Computed values

CdBeTe2 (I-42d)
functional: a search for surface states (r²SCAN+rVV10)
remark: may differ on a face or cut of like energy
calculated part of the gap that surface states fill: 0.00 eV
calculated reach of filled surface states into the gap: 0.00 eV
calculated reach of empty surface states into the gap: 0.00 eV

Ca2Ni9Zn8 (R-3m)
functional: r²SCAN
formation energy: -0.2 eV/atom

TaNbC2 (R-3m)
functional: r²SCAN+rVV10
calculated band gap: 0.0 eV

HfTeCl3 (P2/c)
functional: r²SCAN
density: 4.37 g/cm³
energy above competing phases: 79 meV/atom
cohesive energy: 4.16 eV/atom

NaY2S3 (C2/m), (10-1) surface plane
functional: r²SCAN
work function: 2.3 eV

CaCoSi2 (Cmcm)
functional: r²SCAN
magnetic moment: 0.0 μB/atom

Ba12Zn11PdZr2S28 (Fmm2)
functional: r²SCAN, without spin-orbit coupling, over all directions
electron effective mass: 3.39 m_e

Ni3In3Ga4 (Im-3m), (111) surface plane, slab: large
functional: r²SCAN
adsorption energy of COOH by r2SCAN: -1.28 eV
adsorption energy of HCOO by r2SCAN: -2.14 eV
adsorption energy of COOH less that of HCOO by r2SCAN: 0.87 eV

Rh3InPb2 (Cmmm)
functional: PBEsol
density: 13.10 g/cm³
energy above competing phases: 142 meV/atom
states at Fermi level: 0.82 per eV per atom

disodium trisilicate (Na2Si3O7) (C2/c), compare: mixture
functional: BEEF-vdW against the same mixture
energy in BEEF-vdW above the mixture of its competing phases: 108 meV per atom

BiMg2ScO6 (R3)
functional: r²SCAN
magnetic moment: 0.0 μB/atom

N2H8ThW6S20Br8Cl6 (P-1)
functional: HSE06+D3
magnetic moment: 0.0 μB/atom